First-principles data

monoclinic Ba$_2$SrTl$_3$S$_3$Cl$_3$ (#8) | sX-LDA | energy of mixing from SrTlSCl and BaTlSCl in the R3m structure -0.659 meV/atom